Calculated properties

Formula; Symmetry; Case; Theory; Remark; Result
monoclinic HfO2; P21/c; nearest-neighbor Sc_{Hf}–Si_{Hf} pair, q = 0, S = 1/2, approximately C1 symmetry; r2SCAN on HSE06 geometries; a lower, rearranged state exists; "total hafnium spin population -0.02 electrons; total oxygen spin population 1.02 electrons; total scandium spin population 0.00 electrons; total silicon spin population 0.00 electrons"
HfZrO4; Pc; nearest-neighbor N_{O}–Sc_{Hf} pair, polar orthorhombic polymorph, (001) planes occupied alternately by hafnium and zirconium, net charge +3, electron spin 1/2, at the oxygen position averaging 2.11 Å from 2 Hf and 1 Zr, symmetry close to C1; DFT-HSE06; -; "total hafnium spin population 0.00 electrons; total nitrogen spin population 0.57 electrons; total oxygen spin population 0.40 electrons; total scandium spin population 0.01 electrons; total zirconium spin population 0.01 electrons"